First-principles data

DFT-r2SCAN predicts that the (0001) surface of RbCd(CO3)F (space group P-6m2) (ending in RbF over CdCO3, from the bulk band edges) has an electron affinity of 1.82 eV. DFT-HSE06 gives the NiMg$_{2}$Na$_{2}$H$_{6}$(101) surface (space group Pnma, #62) (outermost layer Na, subsurface 2 H (out of NaH$_{2}$), Na, Na (out of NaH$_{2}$) and NaH$_{3}$, from the bulk band edges) an electron affinity of 0.51 eV. DFT-HSE06 predicts that the Ga$_{2}$MgSiN$_{4}$(110) surface (space group I-42m, #121) (outermost layer MgSiN$_{2}$, subsurface N, from the bulk band edges) has an electron affinity of 1.99 eV. DFT-HSE06 predicts that the (100) surface of Bi2O2(TeO3) (space group Aem2) (ending in 2 O over Bi, from the bulk band edges) has an electron affinity of 2.86 eV. DFT-r2SCAN predicts that the MgSr$_{2}$Ge$_{2}$O$_{7}$(001) surface (space group P-42$_{1}$m, #113) (outermost layer 2 Sr, subsurface 2 O, from the bulk band edges) has an electron affinity of -0.57 eV. DFT-r2SCAN predicts that the (110) surface of Cu2FeSiSe4 (space group I-42m) (ending in Se over 2 Cu, from the bulk band edges) has an electron affinity of 4.84 eV. DFT-HSE06 gives the Nb$_{2}$K$_{4}$Si$_{8}$O$_{23}$(110) surface (space group P-1, #2) (outermost layer O, subsurface K, KO, Si and O, from the bulk band edges) an electron affinity of 1.83 eV. DFT-HSE06 gives the WMg$_{3}$O$_{6}$(21-34) surface (space group R-3, #148) (outermost layer MgO, subsurface MgO$_{2}$ and MgW$_{2}$O$_{5}$, from the bulk band edges) an electron affinity of 2.99 eV. DFT-HSE06 gives the Fe$_{7}$Ca$_{2}$O$_{11}$(110) surface (space group C2/m, #12) (outermost layer O, subsurface FeO (out of FeO$_{2}$) and O, from the bulk band edges) an electron affinity of 3.86 eV. DFT-HSE06 predicts that the C$_{4}$H$_{12}$N$_{2}$O$_{10}$P$_{2}$V$_{2}$(001) surface (space group P2$_{1}$/c, #14) (outermost layer a half layer of H, subsurface 2 H and VO, from the bulk band edges) has an electron affinity of 2.13 eV. DFT-HSE06 gives the GaCd$_{2}$AgTe$_{4}$(110) surface (space group I-42m, #121) (outermost layer Te, subsurface 2 Cd, from the bulk band edges) an electron affinity of 4.21 eV. r²SCAN+U gives the PtMn$_{2}$Ba$_{3}$O$_{9}$(10-11) surface (space group R-3m, #166) (outermost layer Ba, subsurface O, from the bulk band edges) an electron affinity of 2.96 eV.